Compound; Case; Method; Remark; Result
silicon dangling bond with two O back-bonds and one Si back-bond near the SiO₂/Si(110) interface; 1.4 Å into the amorphous SiO2 from interface 1, total charge 0, reaction: Si• + NH3 → Si-NH2 + H; LC-ωPBE; "one path at one site in one model; the bonds that change differ from those named; the released atom ends up bonded, not free; only one step of a longer route, starting from an intermediate; not checked against measurements"; energy of the transition state relative to the neutral dangling bond alone and NH3 in the gas 0.57 eV
MoF6 adsorbed on Mo(110) precovered with 14.3 Al per nm²; 1.12 nm² cell; optB88-vdW//rev-vdW-DF2; "the same calculation in rev-vdW-DF2 missed its lab check on clean surfaces; an adsorbed state may be short-lived"; "adsorption energy (negative if bound) -3.79 eV; change in adsorption energy from the clean surface (positive if weaker) -0.98 eV"
amorphous Ta₂O₅ surface at a coverage of 4.7 OH per nm²; "surface O atom (bonded to 2 Ta, and to Ta of the adsorbate; 1.9 Å below the adsorbate-free surface's top heavy atom) beside the adsorbed product of the step O-Ta(NMe2)4* + H2O → O-Ta(NMe2)3(OH)* + HNMe2 (earlier: Ta(NMe2)5 binds at O-H and loses NMe2 as HNMe2), coverage 0.79 per nm²"; PBEsol ΔSCF on r²SCAN+rVV10 geometries; "its lab check passed, but had no case like this; one small patch, and a learned potential made the glass; the surface is metastable, as it has a lower form; the product may have lower forms"; "core-level O 1s binding energy (from the vacuum level of the adsorbate-free surface, calibrated to one measured line) 535.29 eV; core-level O 1s binding-energy shift (relative to the substrate's own line) -0.05 eV"
an SnS-type monolayer of PbGeS2 (Ge and S above, Pb and S below); in a form with no polar shift, on the polar form's lattice; HSE06 on r²SCAN+rVV10 geometries; not checked against measurements; energy relative to the polar form 273.18 meV per 4-atom cell
structurally amorphous Ti₅₄Si₃₆C₁₀; melt-quenched; PBEsol; "some light atoms bonded to each other; a learned potential made the glass"; density 4.34 g/cm³
polar orthorhombic (Pca21) Hf0.5Zr0.5O2 with Sc on 3.12% of the cation sites and H on 1.56% of the anion sites; stress-free, one quasi-random Zr16Hf15ScO63H cell; r²SCAN+rVV10; -; "effective coordination number of Sc 6.9; mean bond length of Sc 2.151 Å; effective coordination number of Hf 6.8; mean bond length of Hf 2.132 Å; effective coordination number of Zr 6.8; mean bond length of Zr 2.144 Å"
reaction Ni(PF3)4(g) + 1/2 Si2Cl6(g) + 3/2 H2(g) → NiSi(s) + 4 PF3(g) + 3 HCl(g); -; optB88-vdW//rev-vdW-DF2; this method missed its lab check, putting depositions too far uphill; "reaction free energy with each gas at 1 bar (200 °C) 0.03 eV; reaction free energy with each gas at 1 bar (300 °C) -0.60 eV; reaction free energy with each gas at 1 bar (400 °C) -1.21 eV"
the reaction Me-amd* → CH3CNCH3* + CH3N* on Al/Cu-terminated θ-CuAl2(101); Me-amd: N,N'-dimethylacetamidinate; harmonic transition-state theory on r²SCAN+rVV10//rev-vdW-DF2; the same calculation in rev-vdW-DF2 missed its lab check on barriers; "log10 of the forward rate constant in s⁻¹ (200 °C) 1.5; log10 of the forward rate constant in s⁻¹ (300 °C) 3.5; log10 of the forward rate constant in s⁻¹ (400 °C) 4.8; log10 of the backward rate constant in s⁻¹ (300 °C, per site at unit coverages) 0.8"
the reaction CoCl2* → CoCl* + Cl* on Si-terminated CoSi2(111) precovered with 5.4 CH3 per nm²; 1.12 nm² cell; RPBE//rev-vdW-DF2; "the surface itself rearranges; the layer rearranges into a lower form than its reference; the saddle has no imaginary mode on a rigid slab"; "activation barrier from the adsorbed reactant 0.63 eV; reverse activation barrier from the separately adsorbed products 1.05 eV"
alpha-cristobalite SiO₂ (101) surface carrying 4.9 × 10¹⁴ single silanols/cm²; band of the Ti-O stretch of O bonded to Hf and Ti (one mode per cell) at the reacting site after the step Hf-O-H* + Ti(OMe)4 → Hf-O-Ti(OMe)3* + MeOH (earlier: HfCl4 binds at O-H and loses Cl as HCl, then H2O replaces the grafted group's Cl with OH, releasing HCl (three times)), 1.6 nm² cell; r²SCAN+rVV10; "not checked against measurements; the product may have lower forms; less sure, as it couples to atoms that were held"; infrared intensity (per cell, field normal to the surface) 210 km/mol
HCl attack on Ga(OH)₂(H₂O)–OIn(OH)₂(H₂O) with rupture of the Ga–O bond in aqueous solution (molecular model of indium, gallium, zinc or tin oxides such as IGZO or ITO); 3 further explicit waters, etchant at 1 mol/L, its parts already together, a path on which the metal first binds the new group; r²SCAN-D4/SMD//B3LYP-D4; "this method missed its lab check; includes the metal's uptake of water; the metal may hold too few waters; forms with a further bridge, which can be much lower, were left out"; Gibbs energy of the product complex relative to the separated reactants (25 °C) -77.8 kJ/mol
the reaction Rh(acac)(CO)2* → Rh(CH3C(O)CHC(CH2)O)(CO)2* + H* on Rh(111) precovered with 11.4 Al per nm²; 1.57 nm² cell, acac: acetylacetonate; harmonic transition-state theory on optB88-vdW//rev-vdW-DF2; "the same calculation in rev-vdW-DF2 missed its lab check on clean surfaces' barriers; the layer has a lower arrangement that the search missed; the surface itself rearranges; the search may have missed a lower arrangement of the layer; may be too fast, as any rise to the separated fragments isn't counted; further bonds break past the saddle"; log10 of the reaction probability per collision from the gas (300 °C) 0.0